| compound | symmetry | case | observed | theory | remark | result |
|---|---|---|---|---|---|---|
| Ru2Zr | #194 | - | - | DFT-PBE | doubtful: it includes the strain energy of another functional's geometry | enthalpy of formation -0.4 eV atom⁻¹ |
| CoF4Ni | #65 | - | - | DFT-PBE | - | max. atomic spin moment m_s 2.626 Bohr magnetons |
| 4H-SZn | - | +0.5% (0001) biaxial strain | unstrained SZn (wurtzite, P63mc): hole mass = 0.6 m_e | DFT-PBE | - | hole effective mass (harmonic mean over directions) 0.411 m_e; strain energy 0.369 meV per atom; ⟨σ_∥⟩ (tension positive) 0.572 GPa |
| C3Ge2Si | #156 | - | - | r2SCAN+D3(BJ) | - | computed minimum direct band gap 2.501 eV |
| GeReTi | #189 | under uniaxial strain of +1% in the [11-20] direction | - | DFT (LDA) | doubtful: the k-mesh, or the interpolation on it, may be too coarse | electronic density of states near the Fermi level (within about 0.2 eV) 0.240 states/eV per atom |
| O4SiZr | #3 | fixed TiSiO4 cell | - | DFT-PBE | - | mean NN distance 1.718 Å; mean distance d_avg of the 4 nearest atoms from the Zr site 1.961 Å |
| LiPtSc2 | #225 | - | - | DFT-PBE | - | mass density 6.715 g/cm³; mean NN distance 2.862 Å; length of lattice vector a 6.610 Å; mean distance d_avg of the 8 nearest atoms from the Li site 2.862 Å |
| HfTi3O8 | Cm | at 10 GPa | - | DFT-PBE | - | hole effective mass (harmonic mean over directions) 1.532 m_e |